compound & space group & case & functional & remark & result \\
\hline
La3Pt2NiIn3 & P31m & neutral antisite nickel on the platinum sublattice, 27-atom cell, μi = μi(pure element) & HSE06 & doubtful: it includes the strain energy of another functional's geometry & defect formation energy 1.91 eV \\
wolframite-type nickel molybdate & P2/c & lithium substituting for nickel, 25% Li doping & r2SCAN & not the ground state & lattice constant a 4.558 Å; lattice constant b 5.654 Å; lattice constant c 4.839 Å; mean distance from the doped site to its 6 nearest neighbours 2.103 Å; change in volume per atom -0.904 % \\
InCu3Au4Sn4 & C2/m & (100) surface, 13.2 Å thick film & rev-vdW-DF2 & doubtful: it includes the strain energy of another functional's geometry & surface energy 0.60 J/m2 \\
Hf2Ti3Ge4 & P21/c & (010) surface, 10.3 Å film & r2SCAN+SOC & - & calculated band gap 0.00 eV \\
Hg2Zn3SeS2Te2 & Cm & - & vdW-DF2 & - & energy of formation -0.41 eV/atom \\
RbKAgP & Amm2 & barium substituting for rubidium, 1/8 substitution & HSE06 & - & calculated widest gap near the Fermi level 1.672 eV; calculated gap between filled and empty levels 0.000 eV \\
Mn3Ni & P6_3/mmc & (0001) surface, 3.9 Å thick film & r2SCAN & - & mean distance to the nearest neighbour 2.259 Å; distance between the film's outermost nuclei 2.061 Å; shortest distance between two atoms 2.215 Å \\
Ni5Sb2 & P-1 & tin substituting for antimony (10-fold site), 1/8 substitution & rev-vdW-DF2 & doubtful: it includes the strain energy of another functional's geometry & substitution energy -0.05 eV \\
Ti5Al & Cmmm & - & PBEsol & - & density of states within about 0.4 eV of the Fermi level 1.259 states/eV per atom; shear modulus (Hill average) 49.99 GPa; Young's modulus (Hill average) 131.5 GPa; Poisson's ratio (Hill average) 0.315; longitudinal speed of sound in a polycrystal 6.408 km/s; transverse speed of sound in a polycrystal 3.329 km/s \\
TaPtCu4 & F-43m & nickel substituting for copper, 6.25% Ni doping & r2SCAN-L & doubtful: the average over energy may be far from the value at the Fermi level itself, and can even change the other way & density of states within about 0.4 eV of the Fermi level 0.464 states/eV per atom \\
Ti3MoRh2 & P4/mmm & - & LDA & doubtful: it includes the strain energy of another functional's geometry & energy of formation -0.63 eV/atom \\
CuAuO2 & I4_122 & germanium substituting for gold, 1/8 substitution & LDA & doubtful: it includes the strain energy of another functional's geometry & substitution energy -2.07 eV \\
Sc8C3Se4O & R-3m & bromine substituting for selenium (site 1 of 2), 1/8 substitution & LDA & - & density of states within about 0.4 eV of the Fermi level 0.328 states/eV per atom \\
Ce2Ru2Al & Cmce & - & HSE06 & doubtful: it includes the strain energy of another functional's geometry & energy of formation -0.68 eV/atom \\
BaPdCl4 & Pbcn & (010) surface, 18.6 Å thick film & TM & - & calculated smallest direct gap 1.555 eV \\
ordered Mg0.5Cd0.5S & - & (010) thin film, around 13 Å in thickness & PBEsol+D3(BJ) & - & electron affinity 4.16 eV \\
Sr2N2F & C2/c & (010) surface, 6.3 Å thick film & PET-MAD-S 1.6 (machine-learned potential) & - & surface energy 0.78 J/m2 \\
Zr2PdGe2 & C2/m & neutral zirconium vacancy (15-fold site), 30-atom cell, μi = μi(pure element) & rev-vdW-DF2 & doubtful: it includes the strain energy of another functional's geometry & defect formation energy 3.31 eV \\
Zr3Ga3Al & C2/m & (001) surface, 12.6 Å film & PBEsol & - & work function 3.93 eV \\
ordered In0.75Al0.25P0.5Sb0.5 & Fmm2 & neutral antisite indium on the aluminum sublattice, 32-atom cell, μi = μi(pure element) & r2SCAN & - & defect formation energy 0.43 eV \\
SrSiVBiO8 & P3 & - & PET-OMAD-S (machine-learned potential) & - & volume 13.2 Å³/atom \\
HfTiNbSn & P4mm & (110) surface, 12.3 Å thick film & OFR2 & - & work function 4.36 eV \\
Al2PAs & - & (110) film, about 8 Å thick, with N for the outermost As & HISS+SOC & - & ionization energy 5.76 eV \\
Ta5Si3N & P6_3/mcm & - & r2SCAN+SOC & - & density of states within about 0.4 eV of the Fermi level 0.353 states/eV per atom \\